Simulation summary

We ran RPA@r2SCAN on V6AsP (Pm-3) and found that its formation energy referenced to the Pm-3n phases of V3P and V3As is 14.24 meV per atom.